Computed values

EV93 predicts that AgNaZn3O4 (space group Cm) has a calculated VBM–CBM gap of 0.34 eV.
PBEsol gives VTi3CN (space group Amm2, orthorhombic) a calculated VBM–CBM gap of 0.00 eV.